Calculated properties

| Compound | Space group | System | Method | Result | expt. |
|---|---|---|---|---|---|
| WMo2Ni3Pd3 | Pbcm | - | DFT-r2SCAN | volume 14 Å³/atom | - |
| ZnCO3 | P4_122, #91 | - | DFT-r2SCAN | formation energy -1.5 eV/atom | ZnCO3 (R-3c): formation enthalpy -194.2 kcal/mol (precipitated) |
| Sr2Al2S5 | C2/c | (010) surface | DFT-r2SCAN | surface energy 0.4 J/m2 | - |
| AsTeS2 | P1, #1 | - | DD-r2SCANH with spin-orbit coupling | theoretical band gap 1.6 eV | - |
| SnTa2O6 | C2/c, #15 | - | the study of doping limits (r2SCAN, against HSE06's band edges) | n-type doping limit below the conduction-band bottom 0.84 eV | - |
| Sr3PtSe2 | Cmcm | - | r2SCAN+rVV10 | net magnetic moment 0.0 μB/atom | - |
| Sr2TiGeO6 | P4/mmm | (112) surface | DFT-r2SCAN | surface energy 1.2 J/m2 | - |
| Tb2S3 | Pnma | - | the study of doping limits (r2SCAN, against HSE06's band edges) | p-type doping limit above the valence-band top 0.05 eV; n-type doping limit below the conduction-band bottom -1.22 eV | - |
| Tb(SH)3 | P6_3/m, #176 | (21-30) slab | DFT-r2SCAN | surface energy 0.2 J/m2 | - |
| ScWB2 | Cmcm | - | DFT-r2SCAN | formation energy -0.5 eV/atom | - |
| Cs2Pd3Te4 | Fmmm, #69 | - | DD-RSH-CAM with spin-orbit coupling | theoretical band gap 1.4 eV | - |
| Ti5Sn17O38(AsO6)(AsO4) | C2, #5 | - | r2SCANh | density 6.35 g/cm³ | - |
| AlTa4S8 | P6_3/mmc, #194 | - | DFT-r2SCAN | volume 18 Å³/atom | - |
| Ta5SeS2 | Pm, #6 | - | r2SCAN+D4 | volume 19 Å³/atom | - |
| Si41C39 | P-4 | - | DFT-r2SCAN | shear modulus 195 GPa; Young's modulus 453 GPa | - |
| Ti2CuAuSi2 | P-4m2, #115 | (111) slab | BEEF-vdW, on RPBE's structures | adsorption energy of H by BEEF-vdW -0.15 eV | - |
| PbZn2O4 | Cmmm, #65 | - | r2SCAN+U | theoretical least direct gap 1.35 eV | - |
| ZnBe3Se4 | Pmm2, #25 | - | r2SCAN+rVV10 | net magnetic moment 0.0 μB/atom | - |
| Bi3O4I | P2/c | - | r2SCAN+rVV10 | formation energy -1.3 eV/atom | - |
| AgMo2(PO4)3 | C2/c, #15 | - | DFT-HSE06 | theoretical band gap 1.7 eV | - |
| Pd8Zn2Se | P4/mmm, #123 | - | DFT-r2SCAN | shear modulus 43 GPa; Young's modulus 119 GPa | - |
| Mn3H4As2O8 | P-3 | - | r2SCAN+U+rVV10 | formation energy -1.5 eV/atom | - |
| Sr2MgN2 | P21/m | - | r2SCAN+rVV10 | volume 19 Å³/atom | - |
| gamma-LiFeO2 | - | - | r2SCAN+U | shear modulus 90 GPa; Young's modulus 223 GPa | - |
| SrMo2O7 | R-3m, #166 | - | DFT-HSE06 | theoretical least direct gap 5.39 eV | - |
| Ba13B66 | P4/mmm, #123 | - | r2SCAN+rVV10 | elongation of the equilibrium shape 1; flatness of the equilibrium shape 5.19; share of the equilibrium shape on its main form of face 74 %; mean surface energy of the equilibrium shape 0.93 J/m²; formation energy of a 5 nm particle -0.338 eV per atom; sphericity of the equilibrium shape 0.60 | - |
| NASICON-type MgTi4(PO4)6 | - | (01-12) slab | DFT-r2SCAN | ionization energy 8.1 eV | - |
| Li2MgCl4 | Fd-3m, #227 | - | DFT-r2SCAN | formation energy -2.1 eV/atom | - |
| RbSc13Ti6S32 | P2/m | - | r2SCAN+rVV10 | density 2.84 g/cm³; energy above competing phases 41 meV/atom; cohesive energy 5.45 eV/atom | - |
| YCu3Au2 | R3m, #160 | neutral v_Cu | DFT-r2SCAN | change of the net moment by a vacancy 0.00 μB | - |
| Ag2MgHf3Se8 | R-3m, #166 | - | DFT-HSE06 | net magnetic moment 0.0 μB/atom | - |
| RbCuAu4 | P-6m2, #187 | - | DFT-r2SCAN | density 12.27 g/cm³; energy above competing phases 51 meV/atom; cohesive energy 3.21 eV/atom; states at Fermi level 0.24 per eV per atom | - |